DFT results

c-diindium trioxide, F_O–V_In center, In site type: 6 × O at mean 2.19 Å, spin polarization 2 μB at q = +2 and 1 μB at q = +1 by DD-r2SCAN (remark: the same atoms are lower as another defect; the host also self-traps holes; from an extrapolated curve; such barriers missed their lab check, and real ones can be far lower) -> classical h⁺ capture barrier (CCD curve crossing, q_initial = +1) 0.00 eV
an O vacancy with added N near the interface of amorphous HfO2 on amorphous InGaZn4O7, 1.0 Å into the amorphous HfO2 from interface 1 by DFT-HSE06 (remark: one site in one model; includes a wider rearrangement of the stack; this method missed its lab check) -> +5/+2 trap level above the valence band edge of amorphous InGaZn4O7 1.71 eV
amorphous gallium zinc oxide with an atomic Ga:Zn ratio of 5:1, Ga atom (with a share of the trapped electrons; neighbours O at 1.87, 1.89 and 1.94 Å; nearest metal Ga at 2.40 Å; 1.61 Å from the defect) at an O vacancy (charge 0; the missing O was bonded to 2 Ga and 1 Zn; nearest metals Ga at 1.6 Å, Ga at 1.7 Å, Zn at 2.6 Å, Ga at 3.0 Å and Ga at 3.3 Å) by HSE06 ΔSCF on r2SCAN geometries (remark: not checked against measurements; a learned potential made the glass) -> Ga 2p XPS binding energy shift vs. the mean over Ga atoms in the defect-free film -0.28 eV
amorphous In-Ga-Zn oxide (In:Ga:Zn = 3:1:1), O atom (bonded to 2 In and 2 Zn; 2.36 Å from the defect) at an O vacancy holding one H (charge -1; as H on metal; the missing O was bonded to 2 In and 2 Zn; nearest metals Zn at 1.7 Å, In at 1.9 Å, Zn at 2.2 Å, In at 2.4 Å and Zn at 3.3 Å) by LAK on r2SCAN geometries (remark: such values missed their lab check; a learned potential made the glass; it may ionize in a larger cell; metals trap two of the electrons, and in HSE06 such forms are almost never as stable as charge +1) -> ¹⁷O quadrupole coupling C_Q (eQV_zz/h) 1.50 MHz
gallium-doped Hf0.75Zr0.25O2, monoclinic P21/c polymorph, 12.5% cation-site substitution, 3.12% of O sites vacant as compensation, fully relaxed, single Hf21Zr7Ga4O62 SQS by r2SCAN+rVV10 (remark: not checked against measurements) -> relative energy (polar Pca2_1 phase = 0) -17.5 meV per formula unit
gas-phase dissociation As(SMe)3 → As(SMe)2 + SMe by B2GP-PLYP-D3(BJ)//ωB97X-D3(BJ) (remark: not checked against measurements) -> ΔE_diss(0 K) 2.45 eV
hydrolysis of the Zn–S bond in the ZnS cluster model Zn(OH)(H2O)2-SH by H2O in aqueous solution, hydrolytic cleavage in neat water with 3 additional explicit waters by PBE0-D3(BJ)/SMD//B3LYP-D4 (remark: this method missed its lab check; the change with temperature is unreliable; the metal has fewer neighbors than in many solids, so may react far more easily than its film; the metal may hold too few waters; ωB97M-V's barriers on metals are below measured ones) -> log10 k (Eyring, per bond, k in s⁻¹, 80 °C, pure water) 2.8, log10 k (Eyring, per bond, k in s⁻¹, 160 °C, pure water) 4.1
amorphous indium gallium zinc oxide with an atomic ratio of In:Ga:Zn = 3:2:1, O atom (bonded to 3 In and 1 Zn; 3.96 Å from the defect) at interstitial H (charge +1; as a hydroxyl; nearest metals Ga at 2.3 Å, Zn at 2.5 Å, Ga at 2.7 Å, In at 2.7 Å and Ga at 3.0 Å) by DFT-r2SCAN (remark: not checked against measurements; a learned potential made the glass; without the cell's charged background, about 0.2 eV higher per unit of positive charge; with the core hole its sign may differ) -> O 1s binding energy shift in the initial-state approximation, relative to the O mean in the pristine film -0.08 eV, initial-state ΔBE(O 1s) vs. the same atom without the defect 0.11 eV